[r²SCAN+D4] tetragonal Cd₂Hg₂S₅Zn (I-4m2), point defect As(S) (next to 2 Hg and 2 Zn), dopant: As, 10%: calculated widest gap near the Fermi level = 0.600 eV, calculated gap between filled and empty levels = 0.000 eV
[r²SCAN+SOC] tetragonal AuMgNNi₂ (P4/mmm): density of states within about 0.4 eV of the Fermi level = 0.606 states/eV per atom